formula; symmetry; method; formation energy [eV/atom]
hexagonal Al3 Ir1 Rh2 Zr3; #189; DFT-r2SCAN; -0.94
weberite Na₂NiFeF₇; -; r²SCAN+U; -2.71